## Cu8In in I4/mmm, No. 139
r2SCAN+rVV10+SOC results
formation energy: 0.0 eV/atom

## Y4SeS3Te2 in C2, No. 5
LAK results
remark: doubtful: it includes the strain energy of another functional's geometry
formation energy: -2.1 eV/atom

## Y6GaTe5 in C2/m, No. 12
PET-OMat-S (machine-learned potential) results
formation energy: -1.3 eV/atom

## AgCdHgAlS4 in Ama2, No. 40
r2SCAN results
formation energy: -0.6 eV/atom

## Sr2La2MgIn3 in R3m
PBEsol results
formation energy: -0.4 eV/atom

## TlHBr2 in I4/mcm, No. 140
r2SCAN results
formation energy: -0.7 eV/atom

## Ti3Zn3N in Fd-3m, No. 227
optPBE-vdW results
formation energy: -0.7 eV/atom

## MgCd2Hg2O5 in C2/m, No. 12
vdW-DF-C09 results
remark: doubtful: it includes the strain energy of another functional's geometry
formation energy: -1.5 eV/atom

## TiPt4Au4 in Cm, No. 8
SevenNet-0 (machine-learned potential) results
formation energy: -0.3 eV/atom

## Al5InSb6 in P31m, No. 157
PET-OMAD-S+D3(BJ) (machine-learned potential) results
formation energy: 0.0 eV/atom

## CaIr2RhAl4 in R-3m, No. 166
HSE06 results
remark: doubtful: it includes the strain energy of another functional's geometry
formation energy: -1.0 eV/atom

## Cs2NbCl4Br2 in I4/mmm, No. 139
TPSS results
remark: doubtful: it includes the strain energy of another functional's geometry
formation energy: -1.6 eV/atom